Calculations on antiperovskite AlSc₃C with M06-SX yield a computed Eg of 0.0 eV. With HSE06 hybrid DFT, we obtain for CdCsP [P6₃/mmc, hexagonal] a computed Eg of 1.0 eV. Calculations on ordered AlP₀.₅Sb₀.₅ [Pmc2₁, orthorhombic] with DFT-LDA yield a computed Eg of 0.8 eV. With HSE06 hybrid DFT, we obtain for TiNaKF₆ [P312, trigonal] ((101̄0) in-plane biaxial strain of +1%) a computed Eg of 7.3 eV. Calculations on CuRh₂Ir₂ [Cm, monoclinic] (pressure: 5 GPa) with HISS yield a computed Eg of 0.0 eV. With DFT (PBEsol), we obtain for In₂AuNb [P4/mmm, tetragonal] a computed Eg of 0.0 eV. With r2SCAN meta-GGA, we obtain for Y₃N₂ [R3̄m, rhombohedral] a computed Eg of 0.0 eV. With HSE06 hybrid DFT, we obtain for TaGe [P3m1, trigonal] a computed Eg of 0.0 eV. With rSCAN, we obtain for PdFe₇ [R3̄m, rhombohedral] a computed Eg of 0.0 eV. Calculations on CsNa2BiBr6 [R3] (-2.4% biaxial strain in the (0001) plane) with HSE06 hybrid DFT yield a computed Eg of 4.5 eV. With r2SCAN+rVV10, we obtain for Co₂ZrSc [Cmmm, orthorhombic] a computed Eg of 0.0 eV. With r2SCAN meta-GGA, we obtain for PbMg₂Se₂S [C2/m, monoclinic] a computed Eg of 1.4 eV.